Computed values

1. SnSSe, 2D sheet: r²SCAN (remark: doubtful) VBM depth below vacuum 6.41 eV